Computed values

According to DFT (PBE), the (11-20) surface of CdSnP2 (R3m) (4.2 Å film) has a calculated direct band gap of 1.428 eV. Measurements on bulk CdSnP2 (chalcopyrite, I-42d) find a band gap of 1.17 eV (direct, lowest interband transition A).
At the PBE+D3(BJ) level, an ultrathin sheet of hexagonal ordered InSe0.5S0.5 (P6_3mc, #186) (3 layers) (remark: doubtful) shows an electron affinity χ of 5.02 eV.